First-principles data

At the ensemble Monte Carlo (on r²SCAN's valleys corrected by HSE06) level, chalcopyrite BCuSe2 shows an electron drift velocity under an applied field of 100 kV/cm of 0.93 10⁷ cm/s.